Computed values

CoPd3 (space group P4/mmm), (100) surface, ending in half a plane of CoPd over 2 Pd by r2SCAN → magnetic moment within the atomic spheres of the uppermost Co atoms 2.25 μ_B, magnetic moment within the atomic spheres of the uppermost Pd atoms 0.18 μ_B
TaSb (space group P4/nmm) by r2SCAN+rVV10 → atomic volume 20.6 A^3/atom
BaGe2F6 (space group C2/c), (11-1) surface, ending in F over Ge (out of GeF), F (out of GeF), F and Ge by r2SCAN → E_surf 0.29 J m⁻²
SrSn2Se3 (space group Immm, no. 71), (1 0 1) facet, terminated by a half layer of SrSe, with SnSe beneath, from the bulk band edges by r2SCAN+rVV10 → electron affinity 2.95 eV
La3BeAlS7 (space group P63, no. 173), (10-10) facet, terminated by a half layer of Al, with S beneath, from the bulk band edges by r2SCAN → IP 5.43 eV
CuAu-I ordered InGaAs2 (space group P-4m2, no. 115), Zn-Si pair (Zn_Ga–Si_In), chemically ordered alloy by HSE06 → E_bind for (Si_In–Zn_Ga)^× formed from Si_In^• + Zn_Ga′ (energy cost of separating the pair) 0.29 eV
β-Ga2O3, Zr-N pair (Zr_Ga–N_O) by HSE06 (remark: N_O–Zr_Ga(+5) may not be converged; the host may rearrange around N_O–Zr_Ga(+5)) → charge-state transition level (2+/5+) referenced to the VBM 0.47 eV, charge-state transition level (2+/5+) under the CBM 3.72 eV
CaAgSbTe3 (space group P21/m), Li on Ca's site, in the growth that favours it most by r2SCAN+rVV10 with HSE06 band edges → formation energy at the VBM for charge state 0 0.40 eV, formation energy at the VBM for charge state -1 0.41 eV
HoV6Sn6 (space group P6/mmm), (0001) surface, ending in half a plane of Sn over Sn by r2SCAN → E_surf 1.53 J m⁻²
Ta3SeBr7 (space group P3m1, no. 156) by r2SCAN+rVV10 → E_exfol 17.0 meV/Å^2, E_exfol/atom 67 meV/atom, vacuum level shift ΔE_vac across the layer 0.83 eV, out-of-plane distance between a layer's outermost nuclei 3.62 angstrom, layer strain upon isolation from the bulk 0.0 %
CaPt0.25Ag0.75Sb (space group Pnma, no. 62), randomly substituted solid solution by r2SCAN → E_form -0.85 eV per atom
KPO2NH (space group R-3), (11-20) surface, ending in K over O by r2SCAN → perpendicular relaxation of the outermost potassium atoms away from the slab's central plane -0.29 angstrom
Cu2MgSiS4 (space group I-42m, no. 121), Mg-on-Cu antisite (Mg_Cu), optimal growth conditions for forming the defect by r2SCAN with HSE06 band edges → defect formation energy with E_F halfway between the VBM and CBM 1.27 eV
Zr0.25Y0.75B2 (space group P6/mmm, no. 191), randomly substituted solid solution by r2SCAN → avg. NN spacing (Y–B) 2.68 angstrom, avg. NN spacing (Zr–B) 2.63 angstrom
Ba2In3Sn (space group Cm, no. 8), (0 0 1) facet, Ba-terminated, with In beneath by r2SCAN → work function Φ 2.43 eV
AgCuAl2S4 (space group I-42m, no. 121), Al-on-Cu antisite (Al_Cu) by r2SCAN with HSE06 band edges (remark: further charges may be stable) → charge-state transition level (0/2+) referenced to the VBM 1.77 eV, charge-state transition level (0/2+) under the CBM 0.80 eV
Ca2InN (space group Cmcm), (021) surface, ending in CaIn over N by r2SCAN → perpendicular relaxation of the outermost calcium atoms away from the slab's central plane -0.13 angstrom, perpendicular relaxation of the outermost indium atoms away from the slab's central plane 0.09 angstrom
HfO2 (space group Pca21, no. 29), H-Ti pair (H_i–Ti_Hf) by HSE06 → metastable charge-state transition level (1-/0) referenced to the VBM 4.74 eV, metastable charge-state transition level (1-/0) under the CBM 1.35 eV, metastable charge-state transition level (2-/1-) referenced to the VBM 3.92 eV, metastable charge-state transition level (2-/1-) under the CBM 2.17 eV, metastable charge-state transition level (4-/3-) referenced to the VBM 6.02 eV, metastable charge-state transition level (4-/3-) under the CBM 0.06 eV
TbPd2Si2 (space group I4/mmm, no. 139), (0 0 1) facet, Tb-terminated, with Si beneath by r2SCAN → work function Φ 2.86 eV
Sr2Bi2O2Se3 (space group C2/m, no. 12), Sn at the Bi position (Sn_Bi) by r2SCAN with HSE06 band edges (remark: further charges may be stable) → 300 K emission peak width (FWHM) for capture of a CBM electron by the 0 charge state 0.38 eV
V5Ge3 (space group P63/mcm), (0001) surface, ending in V3Ge3 over 2 V by r2SCAN → work function Φ 4.62 eV
kesterite Cu2MgSnSe4, Cr at the Sn position (Cr_Sn) by r2SCAN with HSE06 band edges (remark: further charges may be stable) → charge-state transition level (1-/0) referenced to the VBM 0.96 eV, charge-state transition level (1-/0) under the CBM 0.01 eV
Pb(AsF6)2 (space group P-4m2, no. 115) by HSE06 → calculated bandgap in the monolayer limit 7.53 eV
CaCrP2O7 (space group P-1, no. 2), (0 0 1) facet, CaO-terminated, with O beneath, from the bulk band edges by HSE06 → IP 6.00 eV
SrS, S migration by the vacancy mechanism, rock-salt, charge +2 by r2SCAN (remark: not checked against measurements) → migration barrier for a nearest-neighbor hop of 4.27 Å 1.83 eV
double perovskite La2CoFeO6 (space group R-3, no. 148), (11-20) facet, terminated by 2 O, with O beneath by r2SCAN+U → E_surf 1.30 J m⁻²
CaCr2P2 (space group I4/mmm, no. 139), (1 0 1) facet, P-terminated, with Cr beneath by r2SCAN → mean in-plane tensile surface stress 0.4 N/m
AgPdRhO4 (space group Imma, no. 74), (1 1 0) facet, terminated by a half layer of Ag, with 2 O beneath by r2SCAN → perpendicular relaxation of the outermost silver atoms away from the slab's central plane -0.59 angstrom
GaAlN2 (space group I-42d, no. 122), interstitial N (N_i) by r2SCAN with HSE06 band edges (remark: further charges may be stable) → ZPL position for hole capture by a center of charge 0 2.15 eV, Franck-Condon shift d_FC for capture of a hole by a center of charge 0 1.13 eV, avg. phonon energy (h⁺ capture at q = 0) 81 meV, lower bound on the Huang–Rhys factor S for hole capture in charge state 0 14.1, ΔE_b (classical, nonradiative hole capture, q = 0) 0.23 eV, luminescence band maximum for radiative capture of a hole by the defect with charge 0 1.02 eV
Y6RuI10 (space group P-1, no. 2), (0 1 1) facet, I-terminated, with I, I, Y, Y and Y beneath by r2SCAN+rVV10 → E_surf 0.22 J m⁻²
Mg2TeSe (space group I-42d, no. 122), Mn at the Mg position (Mn_Mg) by r2SCAN+rVV10 with HSE06 band edges (remark: further charges may be stable) → charge-state transition level (0/1+) referenced to the VBM 0.23 eV, charge-state transition level (0/1+) under the CBM 3.04 eV
CaZn(CO3)2 (space group R-3), N on O's site by r2SCAN with HSE06 band edges (remark: further charges may be stable) → unpaired electron count at charge 0 1, unpaired electron count at charge -1 0.00